Calculated properties

crystal & symmetry & case & functional & remark & result \\
\hline
SnAg2MgS4 & P-42m & biaxially strained by -2% in the (001) plane & DFT (r2SCAN) & - & computed band gap 0.98 eV \\
Cu4IrHf & F-43m & - & WC & - & density of states N(E) averaged over approximately EF ± 0.2 eV 0.739 states/eV per atom \\
Al5AgNbTi & P4/mmm & - & PET-OMat-S (machine-learned potential) & without LO-TO splitting & ω_max(Γ) 326 cm^-1 \\
NiCoZrSi2 & I-4m2 & - & DFT (PBEsol) & - & lowest zone-center optical phonon frequency (negative if imaginary) 173.3 cm^-1 \\